| crystal | space group | case | theory | remark | result |
|---|---|---|---|---|---|
| alpha-quartz GeO2 | No. 152 | Rh atom occupying a Ge lattice site | DD-RSH-CAM | - | nearest-neighbour distance dNN of Rh (neighbour: O), charge 0 1.83 Å; distance of the Rh atom from the lattice site, charge 0 0.35 Å; nearest-neighbour distance dNN of Rh (neighbour: O), charge -1 1.92 Å; distance of the Rh atom from the lattice site, charge -1 0.05 Å; nearest-neighbour distance dNN of Rh (neighbour: O), charge -2 1.99 Å; distance of the Rh atom from the lattice site, charge -2 0.34 Å |
| aqueous [Ba(HPO4)(H2O)7] complex | - | distorted dodecahedral, singlet, ligand bound by 1 phosphoryl O, protonated at phosphoryl O; ligand, in any protonation state: phosphate | ωB97M-V/SMD//B3LYP-D4 with no outer waters | - | Wiberg bond order from Ba to the ligand's phosphoryl O 0.06; minimum Ba–water Wiberg bond order 0.03; WBI_max(Ba–OH₂) 0.04 |
| a free-standing (100) film of 6 cation layers cut from polar orthorhombic (Pca21) ZrO2 | - | polar axis c, 1×2 cell, bare, doped with 1 Nb for Zr and 1 N for O per 51 Å² cell, dopants in the middle layers | r2SCAN+rVV10 | not checked against measurements; the doped film is only metastable | niobium dissolution energy (monoclinic NbON in, monoclinic ZrO2 out) 0.531 eV per Nb; magnitude of the doping-induced change in the vacuum-level step 0.08 eV |
| MFM capacitor at 0 V (ferroelectric: tetragonal P4mm BaTiO3 (001), both electrodes: Cr (001)) | - | 16 cation planes thick, ending in TiO2 below and BaO above, bcc Cr strained to fit the film, abrupt single-domain model | r2SCAN+rVV10 | not checked against measurements | principal strain ε_min of the electrode constrained to the film lattice (negative if compressive) -0.6 %; highest eigenvalue of the in-plane strain tensor of the electrode matched to the film (tension positive) -0.6 % |
| SiH3 adsorbed on (100)-oriented, Co/Si-terminated CoSi after prior adsorption of 4.3 PF3 per nm² | - | 1.17 nm² cell | optB88-vdW//rev-vdW-DF2 | the same calculation in rev-vdW-DF2 missed its lab check on clean surfaces | ΔE_form (ref. SiH4(g) and H2(g)) -0.75 eV; weakening of adsorption relative to the clean surface (positive if weaker) 0.27 eV |
| the gas-phase oxidative addition RhH(CO)3 + N2H4 → RhH(NH2)2(CO)3 | - | - | r2SCAN-D4//ωB97X-D3(BJ) | the same calculation in ωB97M-V missed its lab check on transition metals' reaction enthalpies | enthalpy of reaction at 298 K -27.3 kJ mol⁻¹ |
| monoclinic HfO2 | No. 14 | missing O atom neighboring an Y atom occupying a Hf lattice site, on the O site with 3 Hf neighbours at a mean 2.08 Å, net spin 0 μB at charge -1 and 1 μB at charge -2 | HSE06 hybrid DFT | the pair isn't bound at some charges; such energies were too low in their lab check | vertical absorption energy for exciting an electron from the defect at charge -2 to the conduction band 0.94 eV |
| wurtzite AlN | P63mc | B on Al's site next to Ge on Al's site, charge 0, spin 1/2, about C1 symmetry, nucleus: Ge with 4 N at 1.95 to 2.08 Å, part of the defect and with the most spin | PBEsol on HSE06 geometries | this charge is never the stable one; the isotropic part lacks core polarization | isotropic hyperfine coupling A_iso of the ⁷³Ge nucleus -543 MHz; ⁷³Ge axial hyperfine parameter b (defined by A∥ = a + 2b) -6.10 MHz |
| hexagonal SiC (4H, P6₃mc) with 3.0×10²¹ S atoms/cm³ occupying 6.25% of the C positions | - | periodic array of neutral dopants, site beside 4 Si (hexagonal), at the undoped r2SCAN lattice, site symmetry 3m, no spin-orbit coupling | LAK on r2SCAN geometries | not checked against measurements; the structure may be peculiar to so small a cell; another form is close in energy, and other methods may prefer it | dopant-induced VB edge shift (host-core reference) -0.094 eV; spectral weight retained by the valence band edge 96 %; percentage contribution of sulfur to the valence band maximum (VBM) 13 % |
| diamond (C) | - | Ru on a lattice site, charge +1, spin 1/2, about D2d symmetry, nucleus: C with 4 C at 1.53 to 1.54 Å, 5.05 Å from the atom with the most spin, mean of 4 alike | HSE06 hybrid DFT | - | ¹³C Fermi contact term a 2.04 MHz; dipolar part of the ¹³C hyperfine interaction, (A∥ − A_iso)/2 0.41 MHz; spin-up minus spin-down electron count in the atom's Voronoi cell 0.003 electrons; integrated p spin density inside the atomic PAW sphere 0.002 electrons |
| isolated O adatom on Rh(110) | - | - | transition-state theory on PBEsol | the same calculation in r2SCAN+rVV10 missed its lab check on barriers | per-path rate constant for hopping in the lowest-barrier direction at 25 °C 110 s⁻¹; per-path rate constant for hopping in the lowest-barrier direction at 100 °C 17000 s⁻¹; per-path rate constant for hopping in the lowest-barrier direction at 250 °C 5.2e+06 s⁻¹; per-path rate constant for hopping in the lowest-barrier direction at 400 °C 1.3e+08 s⁻¹ |
| non-crystalline In–Ga–Zn oxide with [In]:[Ga]:[Zn] = 1:2:1 | - | Ga atom (bonded to 4 O; 3.17 Å from the defect) at interstitial H (charge -1; as H on metal; nearest metals Zn at 1.6 Å, Ga at 1.8 Å, Ga at 2.6 Å, Ga at 3.2 Å and In at 3.2 Å) | r2SCAN meta-GGA | such values missed their lab check; a learned potential made the glass; usually not the lowest form at this charge; includes a lasting rearrangement of the glass; the sign means little, as η is near 1 | ⁷¹Ga C_Q 15.4 MHz; asymmetry parameter η of the electric field gradient tensor 0.99 |
| bare Mo(110) slab | - | one impact of a neutral 5 eV F atom, incident along the normal, on a line that passes 0.87 Å from Mo at the top and 0.84 Å from Mo 2.1 Å below the top, slab at 0 K, depths below the host's highest atom, negative above it | r2SCAN molecular dynamics | one trajectory, not a mean | potential energy gained by the system at time 39.8 fs -4.20 eV; potential energy gained by the system at time 47.3 fs -3.70 eV; potential energy gained by the system at time 137.6 fs -1.68 eV; potential energy gained by the system at time 261.5 fs -1.44 eV; potential energy gained by the system at time 396.2 fs -1.81 eV; potential energy gained by the system at time 596.7 fs -2.24 eV |
| zinc-blende ZnS | - | Mn interstitial, with the pure elements as reservoirs | rev-vdW-DF2 with HSE06 band edges | a lower state may be missing; not checked against measurements | midgap formation energy 2.20 eV; ground-state defect charge for EF − EV = Eg/2 2 e |
| beta-Si3N4 | - | C atom occupying a Si lattice site neighboring a C atom occupying a Si lattice site, net spin 1 μB at charge +1 and 0 μB at charge 0, in a metastable form at charge +1 | r2SCAN meta-GGA | the pair isn't bound at some charges; this method missed its lab check | (+1/0) CTL above the VBM 0.14 eV; donor ionization energy (+1/0) 4.85 eV |
| Tb-substituted polar orthorhombic Hf0.5Zr0.5O2 with Tb on 12.5% of cation sites and 3.12% of the O sites vacant to compensate it | - | stress-free, one quasi-random Hf14Zr14Tb4O62 cell, lowest unconstrained path found for polarization reversal in 32 formula units | HSE06 on r2SCAN+rVV10 geometries | 4f levels left out | theoretical bandgap energy (at the transition state) 4.96 eV |
| InAl3As4 | P-43m | interstitial P, an ordered alloy, in the growth that favours it most, with chemical potentials relative to the elements of -0.24 eV for P | r2SCAN with HSE06 band edges | a lower state may be missing; not checked against measurements | formation energy in the +2 charge state with the Fermi level at the valence band maximum 2.75 eV; formation energy in the +1 charge state with the Fermi level at the valence band maximum 2.06 eV; formation energy in the 0 charge state with the Fermi level at the valence band maximum 3.31 eV; formation energy in the -1 charge state with the Fermi level at the valence band maximum 4.49 eV; midgap formation energy 3.13 eV |
| CdF2(111) surface | - | reaction Cd* + 2 F* + 2 NH3(g) → Cd vacancy + CdF2(NH3)2(g) at a top Cd atom (originally bonded to 7 F), 1.50 nm² cell | ωB97M-V//r2SCAN+rVV10 | not checked against measurements | overall reaction energy per atom removed 3.16 eV |
| anatase TiO2 with 1 In for Ti and 1 Sb for Ti in 16 formula units | - | lowest arrangement found, stress-free, space group P1, the ideal anatase cell's axes a ≤ b, single domain at 0 K and fixed strain | DFT (PBEsol) | the same calculation in r2SCAN+rVV10 missed its lab check; functionals disagree on whether it's polar; the cell is polar, so this may be a frozen ferroelectric's response | average static dielectric constant 51.1; static dielectric constant ε0 in the a direction 65.0; static εr along b 61.9; static dielectric tensor component εcc 26.2 |
| gaseous In(OiPr)2 | - | name: diisopropoxoindium | binary-encounter-Bethe (BEB) theory on Hartree-Fock orbitals with an ωB97M-V threshold | this method missed its lab check | peak electron-impact total ionization cross section (TICS) 22.4 Å² |
| gas-phase reaction InCp + N2H4 = In(NH2NH) + CpH | - | - | PBE0-D3(BJ)//ωB97X-D3(BJ) | the same calculation in ωB97M-V missed its lab check on activation energies; the saddle lies below the separated products | enthalpy of activation at 298 K (singlet pathway, from separated reactants) 92.3 kJ mol⁻¹ |
| diamond cubic Si | Fd-3m | Pt on Si's site next to S on Si's site, charge 0, spin 1, about C3v symmetry, nucleus: S with 3 Si at 2.32 Å and 1 Pt at 2.42 Å, part of the defect, 2.42 Å from the atom with the most spin | r2SCAN on HSE06 geometries | the ground state is unsure; sensitive to the k-mesh | quadrupole coupling constant (QCC) eQV_zz/h for sulfur-33 16.2 MHz; spin-up minus spin-down electron count in the atom's Voronoi cell 0.043 electrons |
| wurtzite-structure AlN containing 16.7 at.% calcium and 16.7 at.% hafnium relative to total cations | - | (0001) film at -3% biaxial strain, one quasi-random Al32Ca8Hf8N48 cell, uniform polarization reversal through the layered hexagonal structure | r2SCAN+rVV10 | not checked against measurements | energy of the switched state relative to the initial state, with the dopant sites unchanged -15.4 meV per formula unit; ½ΔP on switching, c-axis component 129.2 μC/cm² |
| Si–O bond-breaking reaction of H3PO4 with the gallium silicate cluster Si(OH)3-OGa(OH)2(H2O) in water | - | 3 further explicit waters, etchant at 1 mol/L, associative path | r2SCAN-D4/SMD//B3LYP-D4 | this method missed its lab check; includes the metal's uptake of water; the metal may hold too few waters; forms with a further bridge, which can be much lower, were left out | ΔG of TS1 for Si-O bond formation at 25 °C with respect to the separate reactants 27.4 kJ mol⁻¹; ΔG of the adduct intermediate with respect to the separate reactants at 25 °C 11.5 kJ mol⁻¹ |